Computed values

With DFT (PBEsol), we obtain for Pb1 Si1 Sn2 in I-42d (+1% uniaxial strain along [110]) a density of states within about 0.2 eV of the Fermi level of 0.085 states/eV per atom, an energy relative to the unstrained cell of 0.600 meV/atom and a uniaxial stress, positive in tension of 0.606 GPa.
With DFT-LDA, we obtain for V5Ni in P2/m a density of states within about 0.2 eV of the Fermi level of 1.164 states/eV per atom.
With M06-SX, we obtain for Au1 Ca1 Ge1 in P-6m2 (on the lattice of BaAuGe) a density of states within about 0.2 eV of the Fermi level of 0.315 states/eV per atom and a mean Fermi velocity of 9.904 10⁵ m/s.
With r2SCAN meta-GGA, we obtain for Mg3 Ru1 in P63/mmc a density of states within about 0.2 eV of the Fermi level of 0.562 states/eV per atom.
With DFT (PBEsol), we obtain for AlB2As2Sb in Imm2 a density of states within about 0.2 eV of the Fermi level of 0.169 states/eV per atom.
With HSE06 hybrid DFT, we obtain for Mg1 Se5 Sn2 Zn2 in R3m a density of states within about 0.2 eV of the Fermi level of 0.048 states/eV per atom.
Calculations on Al1 Ca2 Sr1 in P4mm with optPBE-vdW yield a density of states within about 0.2 eV of the Fermi level of 0.835 states/eV per atom and a mean Fermi velocity of 3.474 10⁵ m/s.
Calculations on Pd2 Si2 Yb1 in I4/mmm (on the lattice of YbNi2Si2) with DFT (PBEsol) yield a density of states within about 0.2 eV of the Fermi level of 0.538 states/eV per atom.
Calculations on Ca1 In1 Pt2 Ti1 in I-4m2 with DFT (PBEsol) yield a density of states within about 0.2 eV of the Fermi level of 0.926 states/eV per atom.
With r2SCAN meta-GGA, we obtain for Al1 Fe2 Mo1 N1 in P4/mmm a density of states within about 0.2 eV of the Fermi level of 0.420 states/eV per atom, a spin polarisation near the Fermi level of -83.38 % and a largest spin moment on one atom of 2.205 μB.
With MS2, we obtain for Lu in P63/mmc (+1% biaxial strain in the (11-20) plane) a density of states within about 0.2 eV of the Fermi level of 1.703 states/eV per atom, a mean Fermi velocity of 2.915 10⁵ m/s, an energy relative to the unstrained cell of 1.439 meV/atom and a mean in-plane stress, positive in tension of 0.995 GPa.
Calculations on Cu2 In1 Si1 Sr2 in P4mm (on the lattice of Sr2Ir2InSi) with r2SCAN+SOC yield a density of states within about 0.2 eV of the Fermi level of 0.522 states/eV per atom.
With r2SCAN meta-GGA, we obtain for In2 S1 Si1 in R-3m a density of states within about 0.2 eV of the Fermi level of 0.385 states/eV per atom and a mean Fermi velocity of 8.152 10⁵ m/s.
Calculations on N1 Si1 Ti1 W1 in Pmm2 with r2SCAN meta-GGA yield a density of states within about 0.2 eV of the Fermi level of 0.314 states/eV per atom, a mean Fermi velocity of 4.535 10⁵ m/s, a Drude plasma energy (mean over directions) of 3.930 eV and a resistivity times mean free path, ρλ (mean over directions) of 16.45 10⁻¹⁶ Ω m².
With MS-B86bl, we obtain for C1 Ga1 Mn4 in I422 (remark: not the ground state; doubtful) a density of states within about 0.2 eV of the Fermi level of 0.964 states/eV per atom.
With DFT (PBEsol), we obtain for Sb1 Sc1 in P63/mmc (at 1 GPa) a density of states within about 0.2 eV of the Fermi level of 0.243 states/eV per atom, a mean Fermi velocity of 5.110 10⁵ m/s, a Drude plasma energy (mean over directions) of 2.778 eV, a Drude plasma energy (in the basal plane) of 2.981 eV, a Drude plasma energy (along c) of 2.318 eV and a resistivity times mean free path, ρλ (mean over directions) of 38.39 10⁻¹⁶ Ω m².